Ga2Ni5Fe (I4/mmm), (100) facet, 7.3 Å thin film
functional: DFT (PBEsol)
mean distance to the nearest neighbour: 2.382 Å
distance between the film's outermost nuclei: 6.157 Å
shortest distance between two atoms: 2.339 Å

Al2Cu3CoTi2 (Pm), mercury replacing aluminum (HgAl) (5-fold site), 1 in every 8 substituted
functional: DFT (r2SCAN)
remark: doubtful: the result may have an error that comes from the set-up or the analysis
mean distance from the doped site to its 5 nearest neighbours: 2.700 Å

MgBaS2 (Pmmn)
functional: WC
hole mass (harmonic mean over directions): 0.554 m_e

Zn2AuLa (Cmcm), (001) facet, 6.8 Å thin film
functional: BEEF-vdW
density of states within about 0.2 eV of the Fermi level: 0.655 states/eV per atom

Mo3TiSe2Te6 (P3m1), antimony replacing molybdenum (SbMo) (site 2 of 3), with 11.1% antimony
functional: r²SCAN+rVV10
density of states within about 0.4 eV of the Fermi level: 0.383 states/eV per atom

UBi2 (P4/nmm)
functional: DFT (r2SCAN)
remark: not the ground state
magnetic moment: 0.81 μB/atom

Al2Ag2Co (R3m), (11-20) facet, 5.6 Å thin film
functional: hybrid DFT (HSE06)
remark: doubtful: it includes the strain energy of another functional's geometry
surface energy: 1.01 J/m2

CuPt3Sc3Ge2 (P-62m), (10-10) facet, 5.7 Å thin film
functional: DFT (PBEsol)
surface energy: 1.91 J/m2